DFT results

## fluorinated α-Al2O3(0001) (15.3 bridging F/nm²) after adsorption of 0.7 HF/nm², 1.37 nm² cell
HSE06//r2SCAN+rVV10 results
vacuum potential energy step change from the unmodified surface, relative to the deep-slab potential: 0.45 eV

## a rearranged form of bare β-Ga2O3(010), after replacing 7.3 O per nm² by 2 Cl each, 1.37 nm² cell
RPBE//r2SCAN+rVV10 results
remark: a rebuilt layer, which a real surface needn't reach
vacuum potential energy step change from the unmodified surface, relative to the deep-slab potential: 0.61 eV

## initially bare rutile TiO2(110), after replacing 2.6 O per nm² by 2 Br each, 1.15 nm² cell
RPBE//r2SCAN+rVV10 results
remark: a rebuilt layer, which a real surface needn't reach; sensitive to the slab's thickness
vacuum potential energy step change from the unmodified surface, relative to the deep-slab potential: 0.78 eV

## initially clean, siloxane-capped alpha-quartz SiO2(0001) after adsorption of 0.7 × 10¹⁴ HCl molecules/cm², 1.44 nm² cell
r2SCAN+rVV10 results
remark: a rebuilt layer, which a real surface needn't reach
vacuum potential energy step change from the unmodified surface, relative to the deep-slab potential: -0.13 eV

## a-Si3N4 with mixed NH2/NH termination (restructured, 1.7 NH2 groups/nm² exchanged for Br), 1.16 nm² cell
RPBE//r2SCAN+rVV10 results
remark: one patch of a glass that a learned potential made
vacuum potential energy step change from the unmodified surface, relative to the deep-slab potential: 0.60 eV

## (0001) surface of GaN, three quarters of its topmost gallium atoms capped by OH and the remainder by H2O, after exchanging 2.9 OH per square nanometer for fluorine, 1.05 nm² cell
rev-vdW-DF2//r2SCAN+rVV10 results
remark: the polar slab has an unscreened field; the starting surface has a lower form
vacuum potential energy step change from the unmodified surface, relative to the deep-slab potential: 0.42 eV

## fluorinated bixbyite In2O3(111), with 3.4 bridging F per nm², after adsorbing 1.1 HF per nm², 1.78 nm² cell
RPBE//r2SCAN+rVV10 results
remark: a rebuilt layer, which a real surface needn't reach
vacuum potential energy step change from the unmodified surface, relative to the deep-slab potential: -0.03 eV

## (-111) surface of monoclinic HfO2, bare at first, then loaded with 5.3 HCl per nm², 1.31 nm² cell
rev-vdW-DF2//r2SCAN+rVV10 results
remark: a rebuilt layer, which a real surface needn't reach
vacuum potential energy step change from the unmodified surface, relative to the deep-slab potential: 0.58 eV